tetragonal KCuC2 (potassium copper carbide) (P4/mmm, no. 123) was studied in GGA-PBEsol, where its E_form equals 0.37 eV atom⁻¹.

SrTiPb2O6 (F-43m) was studied in LDA (remark: doubtful: it includes the strain energy of another functional's geometry), where its E_form equals -2.28 eV atom⁻¹.